DFT results

HSE run on baddeleyite (ZrO2), selenium substituting for oxygen, charge +1, spin 1/2, on the O site with 3 Zr at a mean 2.09 Å, about C1 symmetry, nucleus: Zr with 6 O at 2.03 to 2.25 Å and 1 Se at 2.95 Å, 2.95 Å from the atom with the most spin (remark: this charge is never the stable one; the isotropic part lacks core polarization) finished: axial ⁹¹Zr hyperfine coupling b (A∥ = a + 2b) = -2.83 MHz